Simulation summary

Crystal  Case  Functional  Remark  Charge state stable throughout the bandgap of 4H-SiC [e]
undercoordinated Si site (one dangling bond, three bonds to O) occupied by As instead of Si near the interface of SiO2 on {0001}-oriented 4H-SiC  4.6 Å into the amorphous SiO2 from interface 1, the Si face (0001) of 4H-SiC against SiO2  HSE06  one site in one model; shallow levels aren't counted  0.00